First-principles data

With r2SCAN+rVV10 shifted to the HSE06 gap, we obtain for Cs₂BaCd₂S₄ (cesium barium cadmium sulfide) (#12) a direct optical absorption onset E_onset at 1 μm⁻¹ of 2.93 eV, a computed blueshift of the absorption onset from the bandgap of 0.08 eV, a direct optical absorption onset E_onset at 10 μm⁻¹ of 4.06 eV, a direct optical absorption coefficient α at λ = 589 nm of 0.00 per μm and an ideal solar cell efficiency for a 0.5 μm thick absorber with direct absorption only of 5.0 %.

With r2SCAN+rVV10, we obtain for C₄H₁₄MoN₂S₄ (#2) a nearest-neighbour bond length d(N–H) of 1.03 Å, a nearest-neighbour bond length d(H–C) of 1.09 Å and a nearest-neighbour bond length d(Mo–S) of 2.18 Å.

With r²SCAN, we obtain for ZrCrAl6 (P4/mmm) an imaginary dielectric function ε_2 (interband only) at 0.5 eV of 28, an imaginary dielectric function ε_2 (interband only) at 0.75 eV of 29, an imaginary dielectric function ε_2 (interband only) at 1 eV of 25, an imaginary dielectric function ε_2 (interband only) at 1.25 eV of 24, an imaginary dielectric function ε_2 (interband only) at 1.5 eV of 21 and an imaginary dielectric function ε_2 (interband only) at 2 eV of 23.

With r²SCAN, we obtain for the Y-Fe-Ga compound Y₈FeGa₂ (#12) a magnetic moment per atom of 0.18 Bohr magnetons per atom.

Calculations on SrFe₃(CO₃)₄ (#146) with r2SCAN+U yield a magnetic moment per atom of 0.00 Bohr magnetons per atom.

With r²SCAN, we obtain for lithium metatantalate (LiTaO₃) (#12) a conduction-band effective mass of 2.70 m0.

Calculations on the Gd-Cu-Al compound GdCu₄Al₈ (#139) with r²SCAN yield a computed bandgap energy of 0.00 eV.

Calculations on CaPtSi (calcium platinum silicide) (#198) with HSE yield a computed bandgap energy of 0.00 eV.